Simulation summary

Task: estimate the DFT-PBEsol result for La2PtSi6 (Amm2) (-0.8% biaxial strain in the (001) plane).
Answer: mean atomic volume 19.8 Å3/atom

Q: What does vdW-DF-C09 give for SrAuAs (P6_3/mmc) (-1.5% biaxial strain in the (10-10) plane)?
A: The mean atomic volume is 23.9 Å3/atom.

Task: estimate the vdW-DF-cx result for GaAsP2S6 (R3).
Answer: ΔHf -0.38 eV atom⁻¹

Q: What does HSE06@PBE give for SnGeSiN4 (Pm) (+0.5% uniaxial strain along [100])?
A: The calculated energy gap is 3.00 eV.